Crystal & Symmetry & Case & Method & Result \\
\hline
InGaLi₂O₄ & C222₁ & - & PBE+D3(BJ) & effective mass of electrons 0.38 m_0 \\
MgCdSe2 & R3m & (11-20) surface, 4.3 Å film & r2SCAN & surface energy per unit area 0.4 J/m^2 \\
Ta₄CN & P3̄m1 & - & optB88-vdW & density of electronic states g(E) within roughly 0.4 eV on either side of the Fermi level 0.361 states/eV per atom \\
Ti₄Si₃Ge & Cmmm & - & PET-OMAD-S (machine-learned potential) & bulk modulus K 126 GPa \\